HISS gives Y_La (site 2 of 2) in La₆P₅S (C2/m, monoclinic) (on 1 of 18 sublattice sites) an electronic density of states near the Fermi level (within about 0.4 eV) of 0.162 states/eV per atom.